Computed values

We ran r²SCAN+rVV10 on Po5Te4I(201) (C2/m, No. 12) and found that its work function φ is 4.87 eV.